Computed values

According to r2SCAN, a Ga atom (bonded to 5 O; 3.71 Å from the defect) at an O vacancy (charge +2; the missing O was bonded to 1 In and 2 Ga; nearest metals Ga at 2.2 Å, Ga at 2.4 Å, Ga at 2.8 Å, Ga at 2.8 Å and In at 2.9 Å) in amorphous In-Ga oxide (In:Ga = 1:5) (remark: not checked against measurements; a learned potential made the glass; without the cell's charged background, about 0.2 eV higher per unit of positive charge; with the core hole its sign may differ) has an initial-state Ga 1s core-level shift (CLS) from the mean Ga binding energy in the defect-free film of -0.01 eV and a Ga 1s binding energy shift in the initial-state approximation, relative to the same atom without the defect of 0.38 eV.
According to r2SCAN, a Ga atom (bonded to 6 O; 3.67 Å from the defect) at interstitial H (charge -1; as a hydroxyl; nearest metals Ga at 2.4 Å, In at 2.7 Å, Ga at 3.0 Å, Ga at 3.3 Å and Ga at 3.4 Å) in amorphous oxide with a metal composition of In:Ga:Zn = 1:4:1 (remark: not checked against measurements; a learned potential made the glass; metals trap two of the electrons, and in HSE06 such forms are almost never as stable as charge +1; includes a lasting rearrangement of the glass; without the cell's charged background, about 0.2 eV higher per unit of positive charge; with the core hole its sign may differ) has an initial-state Ga 1s core-level shift (CLS) from the mean Ga binding energy in the defect-free film of -0.15 eV and a Ga 1s binding energy shift in the initial-state approximation, relative to the same atom without the defect of 0.02 eV.
According to r2SCAN, a Ga atom (bonded to 4 O; 3.89 Å from the defect) at an O vacancy (charge +2; the missing O was bonded to 2 Ga and 1 Zn; nearest metals Ga at 1.8 Å, Zn at 2.5 Å, Ga at 2.6 Å, Ga at 2.7 Å and Ga at 3.4 Å) in amorphous Ga-Zn-O with Ga:Zn = 1:1 (remark: not checked against measurements; a learned potential made the glass; includes a lasting rearrangement of the glass; without the cell's charged background, about 0.2 eV higher per unit of positive charge; with the core hole its sign may differ) has an initial-state Ga 1s core-level shift (CLS) from the mean Ga binding energy in the defect-free film of -0.10 eV and a Ga 1s binding energy shift in the initial-state approximation, relative to the same atom without the defect of 0.12 eV.
At the r2SCAN level, a Ga atom (bonded to 4 O; to 5 O without the defect; 2.52 Å from the defect) at an O vacancy (charge +2; the missing O was bonded to 1 In and 2 Ga; nearest metals Ga at 2.4 Å, In at 2.5 Å, Ga at 2.5 Å, In at 3.1 Å and Ga at 3.6 Å) in amorphous In-Ga-O with In:Ga = 1:2 (remark: not checked against measurements; a learned potential made the glass; includes a lasting rearrangement of the glass; without the cell's charged background, about 0.2 eV higher per unit of positive charge; with the core hole its sign may differ) shows an initial-state Ga 1s core-level shift (CLS) from the mean Ga binding energy in the defect-free film of -0.10 eV and a Ga 1s binding energy shift in the initial-state approximation, relative to the same atom without the defect of -0.04 eV.